Q: What does hybrid DFT (HSE06) give for Sr4SSe3 (space group R-3m)?
A: The theoretical E_gap is 3.12 eV.